PBEsol gives rhombohedral SrCdF4 (#166) a total (electronic + ionic) dielectric constant of 8.
LDA gives monoclinic ZrO2 (#14) a Debye characteristic temperature from elastic data of 581.5 K.
PBE+D3(BJ) gives AgSbOTe (P3m1) (at 2 GPa) a relative volume change of -4.077 %.
PBEsol gives monoclinic Ti3Nb2Ru5 (#10) (+0.8% axial strain in the [100] direction) a V/N of 15 Å3/atom.
PET-OMAD-S (machine-learned potential) gives tetragonal Ga2InN3 (#139) a ΔE_f of 0.0 eV atom⁻¹.
PBE gives Tl3Mg (P63/mmc) a V/N of 28 Å3/atom.
LDA predicts that cubic SiGe7 (#215) (under biaxial strain of -0.8% in the (111) plane) has an energy relative to the unstrained structure of 1.653 meV atom⁻¹ and a mean in-plane stress (negative in compression) of -1.562 GPa.
LDA gives Mo2NiCo (P3m1) a density of states N(E) averaged over approximately E_F ± 0.2 eV of 1.066 states/eV per atom, a mean carrier speed at the Fermi energy of 2.919 10⁵ m/s, a spin polarisation of the electronic states near the Fermi level of -8.44 % and a maximum local spin moment of 0.696 Bohr magnetons.